Task: estimate the r²SCAN result for FeB-type MnB in Pnma.
Answer: magnetic moment per atom 1.04 μB per atom
When it is measured, the saturation moment per atom is 0.96 μB.

Task: estimate the BEEF-vdW result for trigonal AcMnTeO6 in P-31m (remark: not the ground state).
Answer: magnetic moment per atom 0.33 μB per atom

Task: estimate the HSE06 result for Tb2O3 in P-3m1 (+2% biaxial strain in the (0001) plane, other dimensions held).
Answer: magnetic moment per atom 2.40 μB per atom

Q: What does r²SCAN give for triclinic Mn5FePt2Ni8 in P-1 (under biaxial strain of -2% in the (001) plane)?
A: The magnetic moment per atom is 1.78 μB per atom.

Task: estimate the HSE12 result for rhombohedral SrLa2RuO6 in R-3.
Answer: magnetic moment per atom 0.20 μB per atom

Task: estimate the LDA result for orthorhombic Cs2CuMnI5Cl in Fmm2 (magnetic configuration: parallel).
Answer: magnetic moment per atom 0.40 μB per atom

Task: estimate the HSE06 result for trigonal Sr3RuFe2O9 in P-3m1 (under biaxial strain of -0.5% in the (11-20) plane).
Answer: magnetic moment per atom 0.80 μB per atom

Q: What does PBEsol give for Mg6MnO8 in Fm-3m (+1% uniaxial strain along [001])?
A: The magnetic moment per atom is 0.20 μB per atom.